m-HfO2, (Ta_{Hf} + N_{i}) complex, charge -3, spin 1/2, about C1 symmetry, nucleus: Hf with 7 O at 2.04 to 2.65 Å and 1 N at 2.14 Å, 3.02 Å from the atom with the most spin | PBEsol on HSE06 geometries (remark: hardly checked against measurements for such a metal; the isotropic part lacks core polarization) | A_iso(¹⁷⁷Hf): -9.82 MHz | ¹⁷⁷Hf dipolar HFC A_dip (A∥ = A_iso + 2A_dip): -1.69 MHz
HfSiO4 in I41/amd, (Al_{Si} + Y_{Hf}) complex, charge -1, spin 1/2, about Cs symmetry, nucleus: Hf with 8 O at 2.09 to 2.26 Å, 2.26 Å from the atom with the most spin | HSE06 (remark: the isotropic part lacks core polarization) | A_iso(¹⁷⁷Hf): -13.4 MHz | ¹⁷⁷Hf dipolar HFC A_dip (A∥ = A_iso + 2A_dip): -0.58 MHz
theta-Al2O3, (Ga_{Al} + Hf_{Al}) complex, charge 0, spin 1/2, on the Al site with 4 O at a mean 1.77 Å and the Al site with 6 O at a mean 1.93 Å, about C1 symmetry, nucleus: Hf with 6 O at 2.02 to 2.25 Å, part of the defect and with the most spin | HSE06 (remark: hardly checked against measurements for such a metal; this charge is never the stable one; the orbital term is left out, and may be large; the isotropic part lacks core polarization) | A_iso(¹⁷⁷Hf): 214 MHz | ¹⁷⁷Hf dipolar HFC A_dip (A∥ = A_iso + 2A_dip): 9.32 MHz
wurtzite AlN in P63mc, Ca on Al's site next to Hf on Al's site, charge -1, spin 1/2, about C1 symmetry, nucleus: Hf with 5 N at 2.01 to 2.89 Å, part of the defect and with the most spin | PBEsol on HSE06 geometries (remark: hardly checked against measurements for such a metal; the orbital term is left out, and may be large; the isotropic part lacks core polarization) | A_iso(¹⁷⁷Hf): 125 MHz | ¹⁷⁷Hf dipolar HFC A_dip (A∥ = A_iso + 2A_dip): 17.6 MHz
monoclinic ZrO2 in P21/c, Hf on Zr's site next to N on O's site, charge 0, spin 1/2, on the O site with 3 Zr at a mean 2.09 Å, about C1 symmetry, nucleus: Hf with 6 O at 2.04 to 2.24 Å and 1 N at 2.11 Å, part of the defect, 2.11 Å from the atom with the most spin | HSE06 (remark: this charge is never the stable one; the isotropic part lacks core polarization) | A_iso(¹⁷⁷Hf): -23.8 MHz | ¹⁷⁷Hf dipolar HFC A_dip (A∥ = A_iso + 2A_dip): -0.86 MHz
HfZrO4 in Pc, (Ga_{Hf} + H_{i}) complex, polar orthorhombic phase, Hf and Zr in alternate (001) planes, charge +1, spin 1/2, about C1 symmetry, nucleus: Hf with 7 O at 2.09 to 2.29 Å, 3.49 Å from the atom with the most spin | HSE06 (remark: a lower, rearranged state exists; the isotropic part lacks core polarization) | A_iso(¹⁷⁷Hf): -11.8 MHz | ¹⁷⁷Hf dipolar HFC A_dip (A∥ = A_iso + 2A_dip): -0.34 MHz
beta-Si3N4, (C_{Si} + Hf_{Si}) complex, charge -3, spin 1/2, about C1 symmetry, nucleus: Hf with 5 N at 2.03 to 2.32 Å, part of the defect, 3.17 Å from the atom with the most spin | PBEsol on HSE06 geometries (remark: the isotropic part lacks core polarization) | A_iso(¹⁷⁷Hf): -2.01 MHz | ¹⁷⁷Hf dipolar HFC A_dip (A∥ = A_iso + 2A_dip): 6.66 MHz
α-quartz SiO2 in P3221, (Hf_{Si} + S_{O}) complex, charge +1, spin 1/2, about C1 symmetry, nucleus: Hf with 5 O at 1.89 to 2.54 Å and 1 S at 2.74 Å, part of the defect, 2.74 Å from the atom with the most spin | HSE06 (remark: the isotropic part lacks core polarization) | A_iso(¹⁷⁷Hf): -16.2 MHz | ¹⁷⁷Hf dipolar HFC A_dip (A∥ = A_iso + 2A_dip): -0.40 MHz